DFT results

* MoCoMn2O6 in R3: HSE06 hybrid DFT (remark: doubtful) calculated bandgap 0.00 eV
* LuAlCO in R-3m: HSE06 hybrid DFT calculated bandgap 1.29 eV